First-principles data

gas-phase dissociative ionization e⁻ + IrCp(CO)(NMe3) → IrCp(NMe3)⁺ (rearranged) + CO + 2 e⁻ by PBE0-D3(BJ)//ωB97X-D3(BJ) (remark: not checked against measurements) => 0 K thermochemical threshold energy 8.23 eV
TiTaN2 in I41/amd, ruthenium on the nitrogen site, alloy with an ordered atomic arrangement by DFT-r2SCAN => Ru Bader charge -1.46 e, magnetic moment on the Ru atom 0.0 μ_B, V_rel 14.1 Å3, shortest Ru-Ti interatomic distance 2.24 Å, shortest Ru-Ta interatomic distance 2.38 Å
Al adatom on a free-standing 1T-PtS2 monolayer containing a single top-layer S vacancy, at the saddle point for penetration through the sheet by r2SCAN+rVV10 (remark: the spin state depends on the k-mesh) => m_Hirshfeld(Al) 0.12 μ_B, M_tot 3 μ_B
m-HfO2 (-111) slab in vacuum (P21/c, 6 cation layers), 2×1 cell, bare, doped with 1 Si for Hf per 87 Å² cell, dopants in the middle layers by LDA on r2SCAN+rVV10 geometries (remark: not checked against measurements) => energy to dissolve Si, consuming low cristobalite and producing monoclinic HfO2 2.119 eV per Si, size of the change in the vacuum-level discontinuity caused by doping 0.21 eV